DFT results

| Crystal | Case | Method | Remark | Average formation energy per adsorbed species at 8.2 per square nanometre, relative to NH3 and H2 in the gas phase [eV] |
|---|---|---|---|---|
| Al-terminated D023-ZrAl3(110) covered by a NH2 adlayer | surface cell area 1.47 nm² | rev-vdW-DF2 | not checked against measurements; the surface itself rearranges; lies above a mixture of thinner and denser layers in rev-vdW-DF2 | -0.85 |